First-principles data

1. (11-20)-oriented ordered In0.5Al0.5As0.5Sb0.5 surface (R3m, No. 160), 8.7 Å film: GGA-PBE mean nearest-neighbour distance 2.595 Å, vertical distance between the film's topmost and bottommost nuclei 7.755 Å, smallest interatomic separation 2.488 Å
2. (010)-oriented ordered TaAs0.5P0.5 surface (Imm2, No. 44), 6.8 Å film: GGA-PBE mean nearest-neighbour distance 2.524 Å, vertical distance between the film's topmost and bottommost nuclei 5.678 Å, smallest interatomic separation 2.485 Å
3. (100)-oriented Ga2InAs3 surface (Imm2, No. 44), 8.2 Å film: GGA-PBEsol mean nearest-neighbour distance 2.480 Å, vertical distance between the film's topmost and bottommost nuclei 6.805 Å, smallest interatomic separation 2.440 Å
4. galena (PbS) (Fm-3m), (001) surface, 5.9 Å film: GGA-PBEsol mean nearest-neighbour distance 2.657 Å, vertical distance between the film's topmost and bottommost nuclei 2.804 Å, smallest interatomic separation 2.657 Å
5. (100)-oriented GeC3 surface (Imm2, No. 44), 7.1 Å film: GGA-PBEsol mean nearest-neighbour distance 1.589 Å, vertical distance between the film's topmost and bottommost nuclei 6.066 Å, smallest interatomic separation 1.347 Å
6. (010)-oriented NiPdGe2 surface (Pmn21, No. 31), 5.6 Å film: GGA-PBEsol mean nearest-neighbour distance 2.386 Å, vertical distance between the film's topmost and bottommost nuclei 4.705 Å, smallest interatomic separation 2.304 Å
7. Sb3AsP3I3, freestanding sheet: GGA-PBE mean nearest-neighbour distance 2.680 Å, height difference Δz between the highest and lowest atoms 6.385 Å, a-axis length 4.044 Å, b 9.556 Å, avg. distance from As to its 3 NNs 2.485 Å, avg. distance from Sb to its 3 NNs 2.719 Å
8. BiSb3Se6, freestanding sheet: GGA-PBEsol mean nearest-neighbour distance 2.805 Å, height difference Δz between the highest and lowest atoms 6.900 Å, a-axis length 4.023 Å, b 6.982 Å, avg. distance from Se to its 3 NNs 2.856 Å
9. (100)-oriented ZrSi3O8 surface (Cmmm, No. 65), 9.1 Å film: GGA-PBEsol mean nearest-neighbour distance 1.772 Å, vertical distance between the film's topmost and bottommost nuclei 8.478 Å, smallest interatomic separation 1.676 Å
10. (11-20)-oriented GeSnPCl surface (R3m, No. 160), 5.9 Å film: GGA-PBEsol mean nearest-neighbour distance 2.476 Å, vertical distance between the film's topmost and bottommost nuclei 4.430 Å, smallest interatomic separation 2.325 Å
11. TiIrSi2 (Pmc21), (010) surface, 14.0 Å film: GGA-PBE mean nearest-neighbour distance 2.415 Å, vertical distance between the film's topmost and bottommost nuclei 13.53 Å, smallest interatomic separation 2.326 Å
12. Hg2ZnS2Se (P3m1), (11-20) surface, 4.2 Å film: GGA-PBE mean nearest-neighbour distance 2.420 Å, vertical distance between the film's topmost and bottommost nuclei 2.781 Å, smallest interatomic separation 2.270 Å
13. (10-10)-oriented NbGaC2 surface (P63mc, No. 186), 5.9 Å film: GGA-PBE mean nearest-neighbour distance 1.978 Å, vertical distance between the film's topmost and bottommost nuclei 5.328 Å, smallest interatomic separation 1.928 Å
14. MoNb, film, in (100) orientation,, about 8 Å thick, with Ta for the outermost Mo: GGA-PBE mean nearest-neighbour distance 2.709 Å, height difference Δz between the highest and lowest atoms 6.211 Å, substituent–host NN distance in the slab 2.681 Å
15. (110)-oriented cubic BSb surface, 3.7 Å film: r²SCAN mean nearest-neighbour distance 2.194 Å, vertical distance between the film's topmost and bottommost nuclei 2.212 Å, smallest interatomic separation 2.194 Å
16. (001)-oriented Cu5Mn surface (P2/m, No. 10), 6.3 Å film: GGA-PBE mean nearest-neighbour distance 2.576 Å, vertical distance between the film's topmost and bottommost nuclei 4.231 Å, smallest interatomic separation 2.568 Å